Calculated properties

| Crystal | Space group | Functional | Elastic Debye temperature θ_D [K] |
|---|---|---|---|
| beryllium cadmium zinc sulfide (Be2CdZnS4) | P3m1 | GAM | 380.2 |
| PbMgCd2Zn2Se6 | Cm | PET-OMat-S (machine-learned potential) | 179.1 |
| IrPt2Zn intermetallic | P4/mmm | hybrid DFT (HSE06) | 322.5 |
| In5PAs2Sb2 | R3m | DFT (PBEsol) | 220.7 |
| ZrCoCuZn intermetallic | F-43m | DFT (PBEsol) | 286.7 |
| LuRuZn2 intermetallic | I4/mmm | DFT (PBEsol) | 269.4 |
| calcium zinc oxide (CaZnO2) | P4/mmm | DFT (PBEsol) | 588.4 |
| La2NiZn intermetallic | Fm-3m | DFT (PBEsol) | 173.2 |